{"compound": "amorphous SiO2 with 4.1 × 10¹⁴ OH groups/cm²", "system": "reaction O-H* + O-Si(OH)3* → (O)2Si(OH)2* + H2O (condensation; following O-H* + SiCl4 → O-SiCl3* + HCl and then O-SiCl3* + H2O → O-SiCl2(OH)* + HCl and then O-SiCl2(OH)* + H2O → O-SiCl(OH)2* + HCl and then O-SiCl(OH)2* + H2O → O-Si(OH)3* + HCl; the grafted Si is bonded to one O of the surface), 1.45 nm² supercell", "method": "HSE06-D3(BJ)//r²SCAN+rVV10 with a CCSD(T) cluster correction", "remark": "not checked against measurements; one patch of a glass that a learned potential made", "largest minimum-to-saddle energy rise [eV]": 1.21, "ΔE‡_rev, largest minimum-to-saddle increase [eV]": 0.99}
{"compound": "Ge(100)-(2×1) slab fully Cl-capped at the dimers, one Cl per dimer atom", "system": "etch step (*Ge)GeCl3 + F(g) → *Ge• + GeCl3F(g) (F• breaking the last Ge-Ge back bond; once the site has reacted with 2 Cl2), 1.28 nm² surface cell", "method": "r²SCAN+rVV10", "remark": "this method missed its lab check on barriers; includes the strain of a crowded layer; no saddle was found; semilocal DFT tends to lower or remove radicals' barriers", "transition-state energy relative to the initial state of the path [eV]": 0.00, "max_(i<j) (E_j − E_i) along the reaction path, including desorption [eV]": 0.33}